{"compound": "rhombohedral Pd₃Te₄ (0001)", "space_group": "R3̄m", "method": "RPBE", "ΔE_H (RPBE) [eV]": 0.30, "DFT-RPBE OOH adsorption energy [eV]": 4.192, "RPBE-calculated ΔE_ads(H) − ΔE_ads(OOH) [eV]": -3.89}
{"compound": "tetragonal F₅Nb₂O (110)", "space_group": "I4/mmm", "system": "slab: large", "method": "RPBE", "ΔE_H (RPBE) [eV]": -0.37}
{"compound": "ε-tantalum nitride (101̄1)", "space_group": "P6̄2m", "method": "RPBE", "ΔE_H (RPBE) [eV]": -0.80, "ΔE_N (RPBE) [eV]": -1.18, "difference in energy of adsorption (H minus N) at the GGA-RPBE level [eV]": 0.38}
{"compound": "Fe4Zn5", "space_group": "I4/mmm", "system": "(110) surface", "method": "RPBE", "ΔE_H (RPBE) [eV]": -0.36, "ΔE_S (RPBE) [eV]": -1.87, "difference in energy of adsorption (H minus S) at the GGA-RPBE level [eV]": 1.51}
{"compound": "Ruddlesden-Popper Fe₂O₇Sr₃ (001)", "method": "RPBE", "ΔE_H (RPBE) [eV]": -1.34}
{"compound": "L12 In₃Tm (111)", "method": "RPBE", "ΔE_H (RPBE) [eV]": 0.15, "DFT-RPBE OH adsorption energy [eV]": -1.08, "RPBE-calculated ΔE_ads(H) − ΔE_ads(OH) [eV]": 1.23}
{"compound": "Nb2Pt3", "space_group": "Immm", "system": "(110) surface", "method": "RPBE", "ΔE_H (RPBE) [eV]": -0.58, "ΔE_S (RPBE) [eV]": -2.353, "difference in energy of adsorption (H minus S) at the GGA-RPBE level [eV]": 1.77}
{"compound": "cubic CuPd₆Pt (111)", "space_group": "Fm3̄m", "method": "RPBE", "ΔE_H (RPBE) [eV]": -0.47, "ΔE_O (RPBE) [eV]": 1.18, "difference in energy of adsorption (H minus O) at the GGA-RPBE level [eV]": -1.66}
{"compound": "cubic NNi₂Zr₄ (111)", "space_group": "Fd3̄m", "method": "RPBE", "ΔE_H (RPBE) [eV]": -0.746}
{"compound": "monoclinic Ni₃RhSi₄ (011)", "space_group": "Pm", "method": "RPBE", "ΔE_H (RPBE) [eV]": -0.536, "DFT-RPBE CO adsorption energy [eV]": -0.72, "RPBE-calculated ΔE_ads(H) − ΔE_ads(CO) [eV]": 0.18}
{"compound": "rhombohedral Ge₄Ni₆Y (101̄4)", "space_group": "R3̄m", "system": "slab: large", "method": "RPBE", "ΔE_H (RPBE) [eV]": -0.18, "ΔE_O (RPBE) [eV]": -0.34, "difference in energy of adsorption (H minus O) at the GGA-RPBE level [eV]": 0.15}
{"compound": "orthorhombic C₂SiZr₄ (130)", "space_group": "Cmcm", "method": "RPBE", "ΔE_H (RPBE) [eV]": -1.24, "ΔE_N (RPBE) [eV]": -1.98, "difference in energy of adsorption (H minus N) at the GGA-RPBE level [eV]": 0.738}
{"compound": "NdZnGa3", "space_group": "I4mm", "system": "(112) surface", "method": "RPBE", "ΔE_H (RPBE) [eV]": -0.048, "DFT-RPBE CO adsorption energy [eV]": -0.52, "RPBE-calculated ΔE_ads(H) − ΔE_ads(CO) [eV]": 0.47}
{"compound": "monoclinic Pd₅Se (111)", "space_group": "C2/m", "method": "RPBE", "ΔE_H (RPBE) [eV]": -0.43, "ΔE_S (RPBE) [eV]": -1.24, "difference in energy of adsorption (H minus S) at the GGA-RPBE level [eV]": 0.80}
{"compound": "HfCu2P2", "space_group": "P-3m1", "system": "(10-11) surface", "method": "RPBE", "ΔE_H (RPBE) [eV]": 0.55, "ΔE_Cl (RPBE) [eV]": -1.07, "difference in energy of adsorption (H minus Cl) at the GGA-RPBE level [eV]": 1.62}
{"compound": "monoclinic Ca₂Ge₃Pd₉ (101̄)", "space_group": "C2/c", "method": "RPBE", "ΔE_H (RPBE) [eV]": -0.34}
{"compound": "tetragonal Ge₂LaMg₆ (112)", "space_group": "P4/mmm", "method": "RPBE", "ΔE_H (RPBE) [eV]": -0.38}
{"compound": "ScNiRu", "space_group": "Imma", "system": "(101) surface", "method": "RPBE", "ΔE_H (RPBE) [eV]": -0.74}
{"compound": "hexagonal GaN₃Ti₄ (101̄0)", "space_group": "P6₃/mmc", "method": "RPBE", "ΔE_H (RPBE) [eV]": -0.44}
{"compound": "Tc2FeGe3", "space_group": "Cmmm", "system": "(001) surface", "method": "RPBE", "ΔE_H (RPBE) [eV]": -0.61, "ΔE_N (RPBE) [eV]": -0.47, "difference in energy of adsorption (H minus N) at the GGA-RPBE level [eV]": -0.137}
{"compound": "Fe5Ni4", "space_group": "I4/mmm", "system": "(109) surface, slab: large", "method": "RPBE", "ΔE_H (RPBE) [eV]": -0.55, "ΔE_N (RPBE) [eV]": -0.65, "difference in energy of adsorption (H minus N) at the GGA-RPBE level [eV]": 0.09}
{"compound": "rhombohedral Bi₂Sn₃Te₆ (0001)", "space_group": "R3̄m", "method": "RPBE", "ΔE_H (RPBE) [eV]": 1.30}
{"compound": "tetragonal N₄OTi₈", "space_group": "P4̄m2", "method": "RPBE", "ΔE_H (RPBE) [eV]": -0.73}
{"compound": "trigonal In₂Mg₇ (21̄1̄1)", "space_group": "P3̄1m", "method": "RPBE", "ΔE_H (RPBE) [eV]": -0.08}